DFT results

Calculations on a neutral Si vacancy in 2H-SiC (P63mc) (under +1.5% of biaxial strain in the (0001) plane, 36-atom cell) with r²SCAN yield a calculated widest gap in the density of states around EF of 2.232 eV and a calculated occupied-unoccupied gap of 0.000 eV. Measurements on undoped SiC (2H, P63mc) find a band gap of 3.2 eV.
With r²SCAN, we obtain for a neutral Al-on-P antisite (Al_P) (site 7 of 7) in GaAl6P7 (#8) (cell size N_atoms = 42) a calculated widest gap in the density of states around EF of 0.633 eV and a calculated occupied-unoccupied gap of 0.000 eV.